Computed values

ScOCl (Pmmn) by r²SCAN+D3(BJ) -> calculated electronic band gap 4.79 eV
CsRbNa2Se2 (P4mm), neutral Na interstitial (Na_i), 24 atoms per supercell, pure elements as reference by hybrid DFT (HSE06) (remark: doubtful: it includes the strain energy of another functional's geometry) -> ΔE_f 2.22 eV
Tl2Fe3S4 (C2/m), neutral Fe vacancy defect (v_Fe) (site 1 of 2), 36 atoms per supercell, pure elements as reference by DFT (r2SCAN) (remark: doubtful: the cells may be in different spin or electronic states, so their differences needn't come from the stated change) -> ΔE_f -4.95 eV
YbF3, (010)-oriented film, about 10 Å thick, with hydrogen in place of the outermost fluorine by DFT-PBEsol (remark: 4f levels left out) -> calculated E_g (direct) 2.947 eV
RbKPtTe2 (100) surface (Imm2), 8.0 Å thick by sX-LDA (remark: doubtful: it includes the strain energy of another functional's geometry) -> surface energy γ 0.71 J m-2
HfTiAl2 (P4/mmm), neutral Ti-on-Hf antisite (Ti_Hf), 32 atoms per supercell, pure elements as reference by DFT-PBEsol -> ΔE_f -0.04 eV
MgGa2, (0001)-oriented film, about 10 Å thick, with aluminum in place of the outermost gallium by TASK (remark: doubtful) -> work function φ 4.51 eV
Pb4CdS5 (I4/m) by MS-PBEl (remark: doubtful: it includes the strain energy of another functional's geometry) -> ΔE_f -0.44 eV/atom
ZrIrGa2 (Cmcm), neutral B interstitial defect (B_i), cell size N_atoms = 32 by DFT (LDA) -> near-Fermi-level density of states (DOS, window half-width ≈ 0.4 eV) 0.404 states/eV per atom
Ge2Bi2Se5 (Cm) by optB86b-vdW -> calculated electronic band gap 0.34 eV
Sc4C2SSe (Amm2) by DFT (r2SCAN) -> near-Fermi-level density of states (DOS, window half-width ≈ 0.4 eV) 0.071 states/eV per atom
AgNCO (P21/m), sheet, 3 layers by r²SCAN+D3(BJ) -> ionization energy 7.52 eV
Bi4STe5 (P1), Sb substituting for Te (site 5 of 5), 1 in 15 by r²SCAN+D3(BJ) -> energy of substitution 1.09 eV
Ti6AsPO (Cm) by PBEsol+DMFT -> calculated electronic band gap 0.00 eV
AgGaSTe (010) surface (Cc), 4.2 Å thick by hybrid DFT (HSE06) -> average nearest-neighbour interatomic distance 2.428 angstrom, vertical distance between the film's topmost and bottommost nuclei 3.620 angstrom, smallest interatomic separation 2.236 angstrom
InCuGa2O4 (P-1), Br substituting for O (site 2 of 4), 1 in 16 by hybrid DFT (HSE06) -> near-Fermi-level density of states (DOS, window half-width ≈ 0.4 eV) 0.070 states/eV per atom
RbO8 (P-1) by r²SCAN+D3(BJ) -> bulk modulus K 21 GPa
Ag2GaBS4 (100) surface (I-4), 13.7 Å thick by hybrid DFT (HSE06) -> calculated electronic band gap 2.19 eV
MgCo2B2 (I4/mmm), (100) surface, 6.9 Å film by SevenNet-l3i5 (machine-learned potential) -> surface energy γ 2.21 J m-2
TlSnCl3 (R-3) by RS-DDH -> calculated max. energy gap near E_F 4.817 eV, calculated highest occupied to lowest unoccupied eigenvalue gap 4.817 eV
Y2Cu2O5 (010) surface (C2/m), 7.8 Å thick by MS-B86bl -> electron affinity χ 3.91 eV
Ti10Si7 (P-31m), Si-site Al (Al_Si) (12-fold site), 1 out of 14 by DFT-PBEsol -> energy of substitution 1.39 eV
KCaCl3 (Cmcm) by SOGGA11 -> calculated max. energy gap near E_F 6.257 eV, calculated highest occupied to lowest unoccupied eigenvalue gap 6.257 eV
D024 TiPt3 (P63/mmc) by hybrid DFT (HSE06) -> near-Fermi-level density of states (DOS, window half-width ≈ 0.4 eV) 0.246 states/eV per atom
Hf10Ga6N (10-11) surface (P-31m), 8.7 Å thick by BEEF-vdW (remark: doubtful: it includes the strain energy of another functional's geometry) -> surface energy γ 2.01 J m-2
Co8PdPtNi4 (Pm) by PET-OMat-S (machine-learned potential) -> volume 11.7 Å3/atom
orthorhombic LaTaO4, Ta-site Ir (Ir_Ta), 1 out of 4 by DFT (r2SCAN) -> calculated highest occupied to lowest unoccupied eigenvalue gap 0.672 eV
Ti3Mo2Al (P4/mmm), neutral Al-on-Mo antisite (Al_Mo), cell size N_atoms = 24 by hybrid DFT (HSE06) -> near-Fermi-level density of states (DOS, window half-width ≈ 0.4 eV) 0.657 states/eV per atom
IrCuZnGa (100) surface (I-4m2), 9.5 Å thick by vdW-DF-C09 -> near-Fermi-level density of states (DOS, window half-width ≈ 0.2 eV) 0.338 states/eV per atom
MnCo3Al4 (P4/mmm) by HSEsol -> near-Fermi-level density of states (DOS, window half-width ≈ 0.2 eV) 0.205 states/eV per atom, spin polarization near the Fermi level -3.77 %, largest local magnetic moment (spin contribution) 3.258 μ_B
Na2PtC6N6 (P-31m) by DFT-PBEsol -> bulk modulus K 20 GPa
Hf2Zr2Zn2In5 (Pm) by hybrid DFT (HSE06) -> volume 20.7 Å3/atom